Task: estimate the HSE result for the nitrogen–vacancy complex (N_O–Va_Zn) in OZn (charge 0, spin 1/2, about C1 symmetry, nucleus: Zn with 4 O at 1.94 to 2.06 Å, 2.89 Å from the atom with the most spin) (remark: this charge is never the stable one).
Answer: quadrupole coupling eQVzz/h of ⁶⁷Zn 20.8 MHz, field-gradient asymmetry η 0.52, net spin on the atom (in its Voronoi cell) 0.004 electrons, net p spin on the atom (in its PAW sphere) 0.001 electrons and net d spin on the atom (in its PAW sphere) 0.002 electrons